## VWSn (I4/mmm), Ta substituting for V, 1 in 10
PBEsol results
density of states within about 0.4 eV of the Fermi energy: 0.838 states/eV per atom

## cubic Zr2C (Fd-3m)
vdW-DF3-opt1 results
density of states within about 0.4 eV of the Fermi energy: 0.463 states/eV per atom

## Al3Ir (P4_2/mnm, #136), platinum-for-iridium substitution (PtIr), site fraction 1/8
PBEsol results
density of states within about 0.4 eV of the Fermi energy: 0.187 states/eV per atom

## Y9AgPd5Cu3 (Cm), far pair
SOGGA results
density of states within about 0.4 eV of the Fermi energy: 0.705 states/eV per atom

## C7Ta4V3 (R-3m, #166)
r2SCAN results
density of states within about 0.4 eV of the Fermi energy: 0.435 states/eV per atom

## CoGaZr4 (P4/mcc, #124), neutral antisite zirconium on the gallium sublattice (ZrGa), 24-site supercell
HSE06 results
density of states within about 0.4 eV of the Fermi energy: 0.904 states/eV per atom

## Cu3Au-type Pt3Sn, Re replacing Sn, 1 in 8
OFR2 results
density of states within about 0.4 eV of the Fermi energy: 0.500 states/eV per atom
spin polarization near the Fermi level: 9.58 %
maximum site-projected spin moment: 1.381 μB

## Cr3Se4 (P-1), neutral Se-on-Cr antisite (site 2 of 2), 28-atom cell
AM05 results
density of states within about 0.4 eV of the Fermi energy: 0.487 states/eV per atom
spin polarization near the Fermi level: 5.51 %
net magnetic moment of the simulation cell (spin only): 2.948 μB
maximum site-projected spin moment: 2.958 μB

## STi (P6_3/mmc, #194), lithium-for-titanium substitution (LiTi), site fraction 1/18
HISS results
density of states within about 0.4 eV of the Fermi energy: 0.464 states/eV per atom

## ordered Ge1.5Si5.5C (P1, #1), nitrogen-for-carbon substitution (NC) (next to 4 Si), site fraction 1/4
r2SCAN results
density of states within about 0.4 eV of the Fermi energy: 0.133 states/eV per atom

## AlIn5 (Cmmm, #65)
PBEsol results
remark: doubtful
density of states within about 0.4 eV of the Fermi energy: 0.471 states/eV per atom

## orthorhombic CuO2Sr
r2SCAN results
density of states within about 0.4 eV of the Fermi energy: 0.166 states/eV per atom

## CaZn (P6_3/mmc, #194)
HSE06 results
density of states within about 0.4 eV of the Fermi energy: 0.638 states/eV per atom

## CaCu2O3 (Pmmn, #59), gold-for-copper substitution (AuCu), site fraction 1/16
BEEF-vdW results
remark: doubtful: the cells may differ in a second way, such as a distortion that only some of them made, so their differences needn't come from the stated change
density of states within about 0.4 eV of the Fermi energy: 0.268 states/eV per atom

## AlNi (I4_1/amd, #141), zinc-for-aluminum substitution (ZnAl), site fraction 1/18
r2SCAN results
density of states within about 0.4 eV of the Fermi energy: 0.282 states/eV per atom

## AuGaLa6 (C2/m, #12), indium-for-gallium substitution (InGa), site fraction 1/4
r²SCAN+rVV10+SOC results
remark: doubtful: the cells may differ in a second way, such as a distortion that only some of them made, so their differences needn't come from the stated change
density of states within about 0.4 eV of the Fermi energy: 1.173 states/eV per atom